{"formula": "CoPd", "sg": "R-3m", "case": "at 6 GPa", "xc": "DFT-PBEsol", "volume [Å³ per atom]": 12.4}
{"formula": "CrTaC2", "sg": "No. 123", "xc": "revPBE", "volume [Å³ per atom]": 10.5}
{"formula": "GaCCl", "sg": "No. 164", "xc": "DFT (LDA)", "volume [Å³ per atom]": 14.6}
{"formula": "PtNi3GeSi3", "sg": "No. 6", "xc": "PET-OMat-S (machine-learned potential)", "volume [Å³ per atom]": 13.4}